| crystal | space group | system | functional | remark | hole eff. mass (directional harmonic avg.) [mₑ] |
|---|---|---|---|---|---|
| orthorhombic Nb2O5 | No. 25 | under biaxial strain of +1% in the (010) plane | DFT-LDA | - | 1.866 |
| tetragonal SnSrLi2S4 | No. 121 | - | DFT (r2SCAN) | - | 0.876 |
| cubic SrF2 | No. 225 | under biaxial strain of +1.6% in the (110) plane | DFT (PBE) | doubtful | 2.216 |
| orthorhombic TiSnPb2O6 | No. 44 | - | LDA+U | - | 0.585 |